DFT results

RPBE//rev-vdW-DF2 run on SiHI* decomposition to SiH* + I* on the Si termination of C49-TiSi2(021) in the a < c < b cell setting (remark: not checked against measurements) finished: reaction energy relative to isolated adsorbed species, without coadsorbate interactions = -0.58 eV
DD-PBE0 on HSE06 geometries run on 3C-SiC [F-43m], O on C's site next to a vacancy of Si, 3C polytype, charge +1, spin 3/2, about C3v symmetry, nucleus: C with 4 Si at 1.88 to 1.89 Å, 2.92 Å from the atom with the most spin, mean of 6 alike (remark: a state with opposed spins is lower; not HSE06's ground state) finished: A_iso(¹³C) = 5.65 MHz, b(¹³C) (where A∥ = a + 2b) = 1.63 MHz, net unpaired spin inside the atomic Voronoi polyhedron = 0.043 electrons
ωB97M-V//ωB97X-D3(BJ) run on gaseous Fe(CO)3(CNMe), name: tricarbonyl(methyl isocyanide)iron (remark: a ground state's spin is unsure) finished: E(cation, optimized) − E(cation, neutral geometry) = -0.75 eV
r2SCAN on r2SCAN+rVV10 geometries run on Si4O5N2 glass, one CO molecule, at the minimum-energy site of one simulation cell, centre 3.12 Å from the closest atom of the guest-free glass, closest contact O···O = 2.99 Å (remark: not checked against measurements; a learned potential made the glass; for the intact gas, which may also react with the glass) finished: solution energy (relative to the free gas, negative if bound) = -0.07 eV